Simulation summary

Ga-site Zn in In$_3$GaTeSe$_3$ (R3m) (1 out of 4) was studied in rVV10, where its calculated E$_{gap}$ (HOMO-LUMO) equals 0.000 eV.
Within HSE06, vanadium-site Rh in B-vanadium pentoxide (12.5% Rh-doped) is found to have a calculated E$_{gap}$ (HOMO-LUMO) of 1.190 eV, a total magnetization of the cell of 2 μ_B and a maximum spin magnetic moment on a single atom of 0.909 μ_B.
anti-bixbyite zinc nitride was studied in r2SCAN+D4, where its calculated E$_{gap}$ (HOMO-LUMO) equals 0.142 eV.
Within GGA-PBEsol, Sn-site Na in kesterite CZTSe (I$\bar{4}$) (1 out of 4) is found to have a calculated E$_{gap}$ (HOMO-LUMO) of 0.000 eV.
Hg-site Ga (site 1 of 2) in MgHg$_3$Te$_4$ (I$\bar{4}$2m) (1 out of 12) was studied in optB86b-vdW, where its calculated E$_{gap}$ (HOMO-LUMO) equals 0.000 eV.
Ca-site Na in SrCaGe (F$\bar{4}$3m) (1 out of 8) was studied in HSE06, where its calculated E$_{gap}$ (HOMO-LUMO) equals 0.000 eV and its maximum spin magnetic moment on a single atom equals 0.083 μ_B.
Within HSE06, Hg-site Tl in Mg$_3$HgZn$_2$Te$_6$ (P3m1) (1 out of 4) is found to have a calculated E$_{gap}$ (HOMO-LUMO) of 0.000 eV.
Ga substituting for C in NaHCN2 (Pbcm) (1 in 8) was studied in r²SCAN, where its calculated E$_{gap}$ (HOMO-LUMO) equals 1.259 eV.
Within rVV10, a neutral Mo vacancy (site 1 of 4) in Mo$_4$SSe$_2$Te$_5$ (Cm) (supercell size: 24 atoms) is found to have a calculated E$_{gap}$ (HOMO-LUMO) of 0.000 eV.
Nb-site Ti in AuNbS$_3$ (P2$_1$/m) (1 out of 6) was studied in r2SCAN+D3(BJ), where its calculated E$_{gap}$ (HOMO-LUMO) equals 0.000 eV.
Si substituting for As (site 1 of 2) in Ga3NPAs (P3m1) (1 in 8) was studied in LDA (remark: doubtful: the moment doesn't fit the electron count, so bands are partly filled on this k-mesh), where its calculated E$_{gap}$ (HOMO-LUMO) equals 0.000 eV.
Within GGA-PBEsol, S-site Cl in beta-mercury sulfide (F$\bar{4}$3m) (12.5% Cl-doped) is found to have a calculated E$_{gap}$ (HOMO-LUMO) of 0.000 eV.
Within GGA-PBEsol, Pt-site Ag in cooperite (platinum(II) sulfide) (1 out of 16) is found to have a calculated E$_{gap}$ (HOMO-LUMO) of 0.000 eV.
A neutral As vacancy (site 2 of 3) in In4Ga4As3Sb5 (Pmm2) (32-atom cell) was studied in WC, where its calculated E$_{gap}$ (HOMO-LUMO) equals 0.000 eV.
Within HSE06+D3(BJ), Se-site Sb in P$_2$Se (P2$_1$/m) (1 out of 8) (remark: doubtful: the moment doesn't fit the electron count, so bands are partly filled on this k-mesh) is found to have a calculated E$_{gap}$ (HOMO-LUMO) of 0.000 eV, a total magnetization of the cell of 0.750 μ_B and a maximum spin magnetic moment on a single atom of 0.334 μ_B.
Within GGA-PBEsol, a neutral Ga antisite on the Sb site in Ga$_3$AlP$_3$Sb (Pmm2) (supercell size: 32 atoms) (remark: doubtful: the moment doesn't fit the electron count, so bands are partly filled on this k-mesh) is found to have a calculated E$_{gap}$ (HOMO-LUMO) of 0.000 eV.
Te-site P (3-fold site) in Chevrel-phase Mo$_3$Te$_4$ (1 out of 16) was studied in HSE06, where its calculated E$_{gap}$ (HOMO-LUMO) equals 0.000 eV.
Within HSE06, In$_8$P$_2$SnAs$_5$ (P2) (dopants on nearby sites) is found to have a calculated E$_{gap}$ (HOMO-LUMO) of 0.000 eV.
Within CAM-B3LYP, neutral F at an interstitial site in RbBeCl$_3$ (Cmc2$_1$) (supercell size: 30 atoms) is found to have a calculated E$_{gap}$ (HOMO-LUMO) of 5.373 eV, a total magnetization of the cell of 1 μ_B and a maximum spin magnetic moment on a single atom of 0.418 μ_B.
Within HSE06, a neutral native B interstitial in GaAlBN$_3$ (Cmc2$_1$) (supercell size: 24 atoms) is found to have a calculated E$_{gap}$ (HOMO-LUMO) of 1.738 eV, a total magnetization of the cell of 1 μ_B and a maximum spin magnetic moment on a single atom of 0.252 μ_B.
Within DD-r2SCANH, F substituting for N in CuBC4N4 (P-43m) (1 in 16) is found to have a calculated E$_{gap}$ (HOMO-LUMO) of 4.619 eV.
Within rev-vdW-DF2, In-site Cd (site 1 of 4) in In$_4$Ga$_4$Se$_7$Te (P1) (1 out of 8) is found to have a calculated E$_{gap}$ (HOMO-LUMO) of 0.000 eV.
Within rVV10, neutral H at an interstitial site in RuPb$_3$O$_6$ (Cmc2$_1$) (supercell size: 40 atoms) is found to have a calculated E$_{gap}$ (HOMO-LUMO) of 0.000 eV.
Within HSE06, N-site Si (site 2 of 6) in In$_2$GaAl$_3$N$_6$ (Pm) (16.7% Si-doped) is found to have a calculated E$_{gap}$ (HOMO-LUMO) of 0.000 eV.